Computed values

Crystal & Space group & Method & Effective valence band density of states (300 K) [cm⁻³] & Energy separation to the next valence band of the same spin [eV] & Separation of the valence-band edges of the two spin channels [eV] \\
\hline
NaCa2PuO6 & P21/c & DFT (r2SCAN) & 2.9e+20 & 0.01 & 0.07 \\
V3O4F2 & P-1 & r2SCAN+U & 1.4e+20 & 0.03 & 1.99 \\
SmErCr2O8 & F222 & r2SCAN+U & 3.5e+20 & 0.01 & 2.12 \\
Tl2Cr2TeSe6 & C2/m & r2SCAN+rVV10 & 7.6e+18 & 1.04 & 0.45 \\
TlBe2WF8 & R-3 & r2SCAN+U & 3.1e+20 & 0.20 & 1.52 \\
KCoCrF6 & P-1 & r2SCAN+U & 1.9e+21 & 0.14 & 0.01 \\
MgFeTiO4 & P41 & r2SCAN+U & 1.4e+21 & 0.00 & 0.79 \\
CuCrSbO6 & P4_2nm & r2SCAN+U & 4.8e+20 & 0.00 & 0.43 \\
EuTiO3Cl & C2/m & DFT (r2SCAN) & 4.4e+20 & 0.00 & 0.50 \\
Mg2MnMoO6 & P1 & r2SCAN+U & 5.3e+19 & 0.81 & 2.00 \\
La2CoIrO6 & P21/c & r2SCAN+U & 7.8e+20 & 0.00 & 0.02 \\
K5CrO4F2 & Amm2 & r2SCAN+U & 1.1e+21 & 2.34 & 2.45 \\
NiV5(PO4)6 & P1 & r2SCAN+U & 6.5e+20 & 0.21 & 0.99 \\
C24H26Co & P-1 & r2SCAN+rVV10 & 2.4e+20 & 1.05 & 0.69 \\
C10H26Co3N4O20P4 & P-1 & r2SCAN+U+rVV10 & 8.8e+20 & 0.07 & 0.00 \\
CsPbNpTe3 & P2_1/m & r2SCAN+rVV10 & 8.4e+19 & 0.00 & 0.91 \\